Task: estimate the DFT-r2SCAN result for a V_N defect in the TiN(001)–a-HfO2–TiN(001) sandwich (at interface 1 in the electrode's terminating plane, bound to 5 Ti, defect density 8.6×10¹³ per cm²) (remark: one site in one model; only its sign was checked against measurements).
Answer: ΔSBH for electrons (positive = increase in effective work function) -0.05 eV